First-principles data

With PBEsol on r2SCAN geometries, we obtain for bismuth diffusing by the vacancy mechanism in cubic W [No. 229] (W-site substitutional–vacancy pair, vacancy also on the W site) (remark: not checked against measurements) a migration energy for three-dimensional diffusion of 2.47 eV, a maximum saddle-point energy of the dopant-moving jumps, with the lowest dopant–vacancy pair as zero of 0.23 eV and an Eb(solute–vacancy), with Eb > 0 for attraction of 1.29 eV.